First-principles data

With HSE06 ΔSCF on r2SCAN geometries, we obtain for Ba on Hf's site next to interstitial F in monoclinic HfO2 (P21/c) (charge -3, on the O site with 3 Hf at 2.04 to 2.14 Å, atom: Ba with 7 O at 2.39 to 2.65 Å and 1 F at 2.54 Å, part of the defect) (remark: such values missed their lab check, which had only other elements) a core-level Ba 3d binding-energy shift (relative to Ba on Hf's site at charge -2) of -0.06 eV.